First-principles data

At the r2SCAN level, AlGa2Ni3 [Cmmm] shows an E_form of -0.47 eV per atom.